How well do first-principles methods describe LiGd3GeS7 (P63)?

Lattice constant a. Calculations give 9.938 Å with PBE+U. In the lab it is 9.9 Å (hexagonal).

Lattice constant c. Calculations give 5.893 Å with PBE+U. In the lab it is 5.753 Å (hexagonal).